Computed values

| formula | space group | method | static refractive index n(0) | electronic part of the relative permittivity (ε_el) | refractive index at 589 nm | birefringence in the long-wavelength limit | 589 nm birefringence | energy at which direct absorption first reaches 1 per micrometre [eV] |
|---|---|---|---|---|---|---|---|---|
| Tl2IrBr2F4 | C2/m, no. 12 | r2SCAN+rVV10 shifted to the HSE06 gap | 2.13 | 4.55 | 2.11 | 0.270 | 0.309 | 1.69 |